DFT results

At the DFT-r2SCAN level, ZrSe [#129] shows a density of states within about 0.2 eV of the Fermi level of 0.669 states/eV per atom.